Computed values

compound & symmetry & theory & result \\
\hline
orthorhombic BiCaBaSbO$_6$ & #16 & DFT (r2SCAN) & distance between the nearest antimony and oxygen atoms 1.98 Å; distance between the nearest bismuth and oxygen atoms 2.20 Å; distance between the nearest calcium and oxygen atoms 2.33 Å; distance between the nearest barium and oxygen atoms 2.67 Å \\
hexagonal Sn$_2$Al$_3$CoSc$_3$ & #189 & DFT (r2SCAN) & ρλ figure of merit along the worst transport axis 26.4 ×10⁻¹⁶ Ω m² \\